Formula; Symmetry; System; Theory; Result
tetragonal silver cadmium tin telluride (Ag2CdSnTe4); I-42m, No. 121; -; r2SCAN+rVV10; lattice thermal conductivity along the most conductive direction at 300 K (BTE, r2SCAN) 0.98 W/m·K
BZT (barium zinc tantalate); -; -; HSE06; calculated bandgap energy 4.99 eV
Pt2NiGe; Fmmm; -; r²SCAN; "crystallographic density Dx 15.61 g/cc; energy above the convex hull of competing phases 16 meV/atom; cohesive energy of the solid 5.29 eV atom⁻¹; total DOS at the Fermi energy 0.25 per eV per atom"
orthorhombic scandium indium telluride (ScInTe3); Cmc21, No. 36; -; HSE06+D3; formation energy -0.85 eV atom⁻¹
hexagonal NdPtIn intermetallic; P-62m, No. 189; (11-20)-oriented surface; r²SCAN; E_surf 1.19 J/m²
Ta2CrB2; P4/mbm; -; the Boltzmann equation for a metal (r2SCAN, scaled by Ziman's formula, with PBEsol's spin-orbit correction); Ziman resistivity ρe-ph at T = 77 K (r²SCAN plus SOC correction, if any) 3.54 μΩ·cm
cubic erbium osmium germanide (Er4Os7Ge6); Im-3m, No. 229; -; r²SCAN; phonon-limited resistivity at 300 K along the most conductive direction (r2SCAN) 109.67 μΩ·cm
orthorhombic calcium niobium oxide (CaNb2O4); Pbcm, No. 57; -; Boltzmann equation in r2SCAN; "relative coherence contribution to the lattice thermal conductivity at 300 K (BTE, r2SCAN) 1.36 %; highest-to-lowest directional ratio of lattice thermal conductivity κl at 300 K obtained by solving the BTE with r2SCAN force constants 3.02; smallest principal value of the lattice thermal conductivity tensor at 300 K calculated with the r²SCAN functional 11.46 W/m·K; mean ratio of phonon line width to phonon frequency at 300 K (DFT-BTE, r2SCAN) 0.55 %; mean κ_lat at T = 300 K obtained by solving the phonon Boltzmann equation with r2SCAN force constants 26.06 W/m·K"